First-principles data

According to r2SCAN meta-GGA, HoCuGe [P63mc] has a phonon energy below which half of the resistivity at 77 K lies of 14 meV.
According to DFT (PBEsol), monoclinic Ni4Ge3Si [P21/m] has a phonon energy below which half of the resistivity at 77 K lies of 15 meV.
At the r2SCAN meta-GGA level, cubic ZnTi3C [Pm-3m] shows a phonon energy below which half of the resistivity at 77 K lies of 18 meV.
At the r2SCAN meta-GGA level, Hf2InC MAX phase [P63/mmc] shows a phonon energy below which half of the resistivity at 77 K lies of 15 meV.
According to r2SCAN meta-GGA, BaSn3 [P63/mmc] has a phonon energy below which half of the resistivity at 77 K lies of 6.6 meV.
According to r2SCAN meta-GGA, orthorhombic Mo3Ta [Immm] has a phonon energy below which half of the resistivity at 77 K lies of 21 meV.
According to r2SCAN meta-GGA, tetragonal Al3Au4MgSr2 [P-4m2] has a phonon energy below which half of the resistivity at 77 K lies of 5.7 meV.
According to r2SCAN meta-GGA, orthorhombic CoTbSi2 [Cmcm] has a phonon energy below which half of the resistivity at 77 K lies of 13 meV.
According to r2SCAN meta-GGA, cubic Zr3ScN4 [Pm-3m] has a phonon energy below which half of the resistivity at 77 K lies of 22 meV.
According to r2SCAN meta-GGA, trigonal Zr2HfN3 [P-3m1] has a phonon energy below which half of the resistivity at 77 K lies of 19 meV.
According to r2SCAN meta-GGA, rhombohedral Zr5Sc3N8 [R-3m] has a phonon energy below which half of the resistivity at 77 K lies of 22 meV.
According to r2SCAN meta-GGA, orthorhombic GaSmSb2 [C2221] has a phonon energy below which half of the resistivity at 77 K lies of 12 meV.
According to r2SCAN meta-GGA, hexagonal CoWP2 [P63/mmc] has a phonon energy below which half of the resistivity at 77 K lies of 15 meV.
According to r2SCAN meta-GGA, D023 Al3Ti has a phonon energy below which half of the resistivity at 77 K lies of 27 meV.
According to r2SCAN meta-GGA, orthorhombic Sn2La [Cmmm] has a phonon energy below which half of the resistivity at 77 K lies of 7.9 meV.
At the r2SCAN meta-GGA level, tetragonal In2Cu4TiSc [P4/mmm] shows a phonon energy below which half of the resistivity at 77 K lies of 10 meV.
At the PBEsol+SOC level, half-Heusler BiNiMg shows a phonon energy below which half of the resistivity at 77 K lies of 11 meV.
According to r2SCAN meta-GGA, orthorhombic RuTmGe [Pnma] has a phonon energy below which half of the resistivity at 77 K lies of 12 meV.
According to r2SCAN meta-GGA, orthorhombic NiDyGe [Pnma] has a phonon energy below which half of the resistivity at 77 K lies of 12 meV.
At the r2SCAN meta-GGA level, cubic GaAuBa [P213] shows a phonon energy below which half of the resistivity at 77 K lies of 8.3 meV.
According to r2SCAN meta-GGA, tetragonal RhSrGe3 [I4mm] has a phonon energy below which half of the resistivity at 77 K lies of 13 meV.
According to PBEsol+SOC, ScIr2In [P4/mmm] has a phonon energy below which half of the resistivity at 77 K lies of 12 meV.
According to PBEsol+SOC, cubic Laves phase Pt2Ca has a phonon energy below which half of the resistivity at 77 K lies of 10 meV.
At the PBEsol+SOC level, B2 TiOs [Pm-3m] shows a phonon energy below which half of the resistivity at 77 K lies of 20 meV.
According to PBEsol+SOC, LaYPd4Sn2 [P-6m2] has a phonon energy below which half of the resistivity at 77 K lies of 9.8 meV.
According to PBEsol+SOC, hexagonal In3Pt2PdY3 [P-62m] has a phonon energy below which half of the resistivity at 77 K lies of 11 meV.
At the PBEsol+SOC level, rhombohedral NiV3Hf2 [R-3m] shows a phonon energy below which half of the resistivity at 77 K lies of 14 meV.
At the r2SCAN meta-GGA level, trigonal SnInSb [P3m1] shows a phonon energy below which half of the resistivity at 77 K lies of 7.9 meV.